DFT results

ωB97M-V//PBE0-D3(BJ) gives the gas-phase reaction Al(N(CH3)2)3 → AlH(N(CH3)2)2 + CH3NCH2 (remark: not checked against measurements) a molar enthalpy of reaction at 298 K of 168.2 kJ/mol.

HSE06 on r²SCAN geometries predicts that an In atom (bonded to 6 O; to 5 O without the defect; 3.02 Å from the defect) at interstitial H (charge -1; as a hydroxyl; nearest metals Zn at 2.5 Å, In at 2.7 Å, Ga at 2.9 Å, In at 3.0 Å and In at 3.0 Å) in a-InGaZnO4 obtained at a quenching rate of 270 K ps⁻¹ (remark: such values missed their lab check, which had only other elements; a learned potential made the glass; it may ionize in a larger cell; metals trap two of the electrons, and in HSE06 such forms are almost never as stable as charge +1; the sign means little, as η is near 1) has a QCC C_Q for In-115 of 253 MHz.